PBEsol run on Pb2MoWO8 (space group I-4) finished: electron effective mass m* = 1.09 m_0